First-principles data

Formula, Space group, Functional, Result
Ta4ZnSiC2, P-6m2, r²SCAN, wavelength of the dip in R(λ) 400 nm; dip reflectance 42 %
Au4ZnAl, C2/c, r²SCAN, minimum gold–aluminum bond distance d_min 2.57 Å; minimum gold–zinc bond distance d_min 2.63 Å
SrTiO3, P6_3/mmc, r2SCAN shifted to the HSE06 gap, photon energy at which the direct absorption coefficient reaches 1 μm⁻¹ 3.84 eV; theoretical excess of the optical onset over the energy gap 0.50 eV; photon energy at which the direct absorption coefficient reaches 10 μm⁻¹ 4.41 eV; α_direct at λ = 589 nm 0.00 per μm; η_max of an ideal 0.5 μm thick solar cell (direct transitions only) 0.4 %
Eu3Ni4Ga4, I-43m, r²SCAN, heat of formation -0.50 eV/atom
Li2Mn3RhO8, C2/m, r2SCAN+U, minimum manganese–oxygen bond distance d_min 1.91 Å; minimum lithium–oxygen bond distance d_min 1.95 Å; minimum rhodium–oxygen bond distance d_min 2.04 Å
TlGaI4, P2_1/c, r2SCAN+rVV10, electron effective mass in a direction tilted 8 degrees from the c axis 0.74 m_0; electron effective mass m* along a direction tilted 8° from the reciprocal axis a* 2.0 m_0; electron effective mass along the b axis 5.3 m_0
YMg5Au6, P2/m, r²SCAN, mean Bader effective charge QB of Y 1.76 e; mean Bader effective charge QB of Mg 1.61 e; mean Bader effective charge QB of Au -1.63 e
Ti4Ta2Ga3C3, C2/c, r²SCAN, EFG Vzz (Ta) 9.71 ×10²¹ V/m²; EFG asymmetry (Ta) 0.15; Ta quadrupolar coupling constant CQ (absolute value) 744 MHz; highest zero-field quadrupole resonance frequency of the Ta nuclei 159 MHz